DFT results

PBEsol + SOC + Landauer transport predicts that the Ru-doped Σ3 (111)[1-10] coherent twin grain boundary of fcc Ir (substitutional solute on the Ir site, 3.12 atoms nm⁻²) (remark: the same calculation in r2SCAN missed its lab check on pure metals' clean boundaries; the solute hardly binds there; the solute's site lies off the boundary plane; may not be converged) has a solute contribution to the specific grain boundary resistance of 0.022 fΩ m², an areal resistance of 0.159 fΩ m², a ⟨R⟩, average electron reflection probability of 22.4 % and a Landauer conductance per unit area of 1.408 ×10¹⁵ S/m².